First-principles data

We ran WC on tetragonal CaGeN (No. 129) (+3% uniaxial strain parallel to [001]) (remark: without LO-TO splitting) and found that its ω_max(Γ) is 664 cm-1.
When monoclinic InAl2PSb2 (No. 8) is calculated with LAK, the calculated band gap is 0.3 eV.